Simulation summary

| crystal | symmetry | case | theory | average ³¹P isotropic shielding [ppm] | spread of ³¹P magnetic shielding constants among crystallographic sites [ppm] |
|---|---|---|---|---|---|
| LiBeP | P4/nmm, #129 | element: P | r2SCAN-L | 758 | 0 |